Computed values

We ran r2SCAN+rVV10 on LiSn$_{2}$O$_{3}$(OH)$_{3}$ in Cm and found that its volume is 10.0 Å³ per atom.